DFT results

MoW (Cmmm), isolated Sc solute atom by r2SCAN meta-GGA => enthalpy of dissolution per Sc atom 0.14 eV, enthalpy of dissolution per Sc atom at saturation 0.14 eV, Sc solute misfit volume ΔV 2.7 Å³, binding energy of the scandium–vacancy complex 0.18 eV